Computed values

orthorhombic ordered Hf₀.₅Ti₀.₅O₂ in #18
functional: DFT-r2SCAN
elastic constant (C11): 319 GPa
elastic constant (C12): 180 GPa
elastic constant (C13): 186 GPa
elastic constant (C22): 354 GPa
elastic constant (C23): 133 GPa
elastic constant (C33): 313 GPa

Zn5Te4S in Imm2
functional: r2SCAN+rVV10 and r2SCAN
elastic constant (C44): 36.4 GPa
elastic constant (C55): 36.1 GPa
elastic constant (C66): 17.3 GPa

Ga2Te5 in Cmc21
functional: r2SCAN+rVV10 and r2SCAN
elastic constant (C44): 11.3 GPa
elastic constant (C55): 7.0 GPa
elastic constant (C66): 17.9 GPa

orthorhombic Ag₂GeTe₂S in #36
functional: r2SCAN+rVV10 and r2SCAN
elastic constant (C44): 9.5 GPa
elastic constant (C55): 14.3 GPa
elastic constant (C66): 11.7 GPa

Zn3Al2S6 in R3
functional: DFT-r2SCAN
elastic constant (C11): 90.1 GPa
elastic constant (C12): 34.2 GPa
elastic constant (C13): 28.8 GPa
elastic constant (C33): 124 GPa
elastic constant (C44): 27.3 GPa
elastic constant (C14): 0.0 GPa

tetragonal ZnBeSi₂As₄ in #82
functional: DFT-r2SCAN
elastic constant (C11): 133 GPa
elastic constant (C12): 52.1 GPa
elastic constant (C13): 54.7 GPa
elastic constant (C33): 134 GPa
elastic constant (C44): 70.0 GPa
elastic constant (C66): 68.2 GPa

monoclinic CdAg₂SiSe₃S in #8
functional: r2SCAN+rVV10 and r2SCAN
elastic constant (C11): 81.9 GPa
elastic constant (C12): 39.1 GPa
elastic constant (C13): 49.1 GPa
elastic constant (C22): 80.1 GPa
elastic constant (C23): 48.0 GPa
elastic constant (C33): 68.6 GPa